| crystal | space group | system | functional | remark | substitution energy E_sub [eV] |
|---|---|---|---|---|---|
| Al2NP | P-4m2 | C_{N} defect, 1 in 8 | WC | doubtful: it includes the strain energy of another functional's geometry | 3.12 |
| Sr2CaPt4Ga3 | C222 | Co substituting for Pt (site 3 of 3), 1 in 12 | r2SCAN meta-GGA | - | 2.92 |
| MnP-type PtSi | - | Cd_{Si} defect, 1 in 16 | rev-vdW-DF2 | doubtful: it includes the strain energy of another functional's geometry | 0.42 |
| Ga6Ge5 | R-3c | Pb_{Ga} defect, 1 in 36 | MACE-MPA-0 (machine-learned potential) | - | 0.54 |
| Ga3AuLa3Ge2 | P31m | Zn_{Au} defect, 1 in 6 | PET-OMAD-S (machine-learned potential) | - | 0.82 |
| Sr3GeO | Pnma | Cl substituting for O, 1 in 8 | r2SCAN meta-GGA | - | 3.34 |
| Pd4La2GeAs3 | C222 | P_{As} defect (5-fold site), 1 in 9 | SG4 | doubtful: it includes the strain energy of another functional's geometry | -0.27 |
| Zn3AgBa2 | Fmmm | Li_{Ag} defect, 1 in 4 | HSE06 hybrid DFT | doubtful: it includes the strain energy of another functional's geometry | 0.52 |
| Zr3Si3N8 | R3 | O_{N} defect (next to 3 Zr), 1 in 16 | DFT-LDA | doubtful: it includes the strain energy of another functional's geometry | -1.91 |
| SnPdSe3 | C2/m | Ga_{Pd} defect, 1 in 6 | rVV10 | doubtful | 0.04 |
| Y2NiN2 | I4/mmm | Mn substituting for Ni, 1 in 5 | DFT (PBEsol) | - | 0.65 |
| rhombohedral As2Te3 | - | Ag_{As} defect, 1 in 14 | rev-vdW-DF2 | - | 0.31 |
| InNi3 | P6_3/mmc | Pb_{In} defect, 1 in 6 | rVV10 | doubtful: it includes the strain energy of another functional's geometry | 0.84 |
| Au2KRbS2 | Amm2 | P_{S} defect (6-fold site), 1 in 8 | DFT-LDA | doubtful: it includes the strain energy of another functional's geometry | 1.80 |
| Zn3PdSr4 | Pmm2 | Al_{Zn} defect (site 3 of 3), 1 in 12 | SevenNet-l3i5 (machine-learned potential) | - | 0.12 |
| stannite CdCu2GeSe4 | I-42m | Rh_{Ge} defect, 1 in 4 | r2SCAN+SOC | - | 1.15 |